Computed values

Ba4Ir3O10 (Cmce)
functional: r²SCAN
Ba 5d partial density of states at the Fermi level per eV per Ba atom: 0.009
Ir 5d partial density of states at the Fermi level per eV per Ir atom: 0.21
O 2p partial density of states at the Fermi level per eV per O atom: 0.047

Ga3Ir2Li3 (R3m, no. 160)
functional: r²SCAN
Ir 5d partial density of states at the Fermi level per eV per Ir atom: 0.48
Ga 4s partial density of states at the Fermi level per eV per Ga atom: 0.038
Ga 4p partial density of states at the Fermi level per eV per Ga atom: 0.35

ZnGa6Sn (P4/mmm)
functional: r²SCAN
Zn 3d partial density of states at the Fermi level per eV per Zn atom: 0.012
Ga 4s partial density of states at the Fermi level per eV per Ga atom: 0.14
Ga 4p partial density of states at the Fermi level per eV per Ga atom: 0.29
Sn 5s partial density of states at the Fermi level per eV per Sn atom: 0.095
Sn 5p partial density of states at the Fermi level per eV per Sn atom: 0.38

Ba3Ge4In4 (Immm, no. 71)
functional: r²SCAN
Ba 5d partial density of states at the Fermi level per eV per Ba atom: 0.22
In 5s partial density of states at the Fermi level per eV per In atom: 0.12
In 5p partial density of states at the Fermi level per eV per In atom: 0.19
Ge 4s partial density of states at the Fermi level per eV per Ge atom: 0.063
Ge 4p partial density of states at the Fermi level per eV per Ge atom: 0.21